Simulation summary

Q: What does G0W0@ωB97X-D3(BJ)//ωB97X-D3(BJ) give for gaseous c-C3F6 (name: hexafluorocyclopropane) (remark: not checked against measurements)?
A: The electron binding energy of occupied level 7, numbered downward from the highest with degenerate levels taken together is 20.1 eV, the electron binding energy of occupied level 8, numbered downward from the highest with degenerate levels taken together is 21.5 eV, the electron binding energy of occupied level 9, numbered downward from the highest with degenerate levels taken together is 23.1 eV, the electron binding energy of occupied level 10, numbered downward from the highest with degenerate levels taken together is 29.1 eV, the electron binding energy of occupied level 11, numbered downward from the highest with degenerate levels taken together is 39.1 eV and the electron binding energy of occupied level 12, numbered downward from the highest with degenerate levels taken together is 40.7 eV.

Q: What does G0W0@ωB97X-D3(BJ)//ωB97X-D3(BJ) give for gaseous C2F3Cl (name: chlorotrifluoroethylene)?
A: The electron binding energy of occupied level 7, numbered downward from the highest with degenerate levels taken together is 17.4 eV, the electron binding energy of occupied level 8, numbered downward from the highest with degenerate levels taken together is 18.0 eV and the electron binding energy of occupied level 9, numbered downward from the highest with degenerate levels taken together is 19.0 eV.

Q: What does G0W0@ωB97X-D3(BJ)//ωB97X-D3(BJ) give for gaseous YCl2 (name: yttrium dichloride) (remark: not checked against measurements)?
A: The electron binding energy of occupied level 7, numbered downward from the highest with degenerate levels taken together is 33.9 eV.

Q: What does G0W0@ωB97X-D3(BJ)//ωB97X-D3(BJ) give for gaseous NbCl4(SMe) (name: tetrachloro(methanethiolato)niobium) (remark: not checked against measurements)?
A: The electron binding energy of occupied level 7, numbered downward from the highest with degenerate levels taken together is 13.0 eV, the electron binding energy of occupied level 8, numbered downward from the highest with degenerate levels taken together is 13.6 eV, the electron binding energy of occupied level 9, numbered downward from the highest with degenerate levels taken together is 13.8 eV, the electron binding energy of occupied level 10, numbered downward from the highest with degenerate levels taken together is 14.1 eV, the electron binding energy of occupied level 11, numbered downward from the highest with degenerate levels taken together is 14.2 eV and the electron binding energy of occupied level 12, numbered downward from the highest with degenerate levels taken together is 15.5 eV.